O vacancy close to the interface of a HfO$_{2}$/SiO$_{2}$ gate stack on Si$_{0.75}$Ge$_{0.25}$(001) biaxially strained to match Si, 2.2 Å into the amorphous SiO2 from interface 1, the upper (001) face of Si0.75Ge0.25 against SiO2, at a site bonded to 2 Si / HISS (remark: one site in one model; shallow levels aren't counted) / stable charge across the gap of Si0.75Ge0.25 0.00 e